DFT results

Crystal  Symmetry  Case  lab value  Functional  Result
rhombohedral ordered Sn0.125Si0.875C  R3m, rhombohedral  B-on-C substitution (BC) (site 7 of 8), B doping level: 4.17%  -  PBEsol  lattice constant a 3.143 Å; lattice constant c 62.20 Å; mean distance from the doped site to its 4 nearest neighbours 1.950 Å; change in volume per atom 0.738 %
trigonal Ga2CS  P3m1, trigonal  Cd-on-Ga substitution (CdGa) (3-fold site), biaxially strained by +2% in the ordered crystal's own (0001) plane, 1 out of 18  -  PBE  lattice constant a 3.607 Å; lattice constant c 6.236 Å; mean distance from the doped site to its 3 nearest neighbours 2.289 Å; change in volume per atom 0.788 %
Pb5SeTe4  R-3m  -  -  PBEsol  lattice constant a 4.508 Å; lattice constant c 55.17 Å; density 8.340 g/cm³; mean distance to the nearest neighbour 3.172 Å; shortest distance between two atoms 3.080 Å
zirconium sulfocarbide MAX phase  -  -  a = 3.4, c = 12.13 Å (MAX phase)  r²SCAN  lattice constant a 3.429 Å; lattice constant c 12.20 Å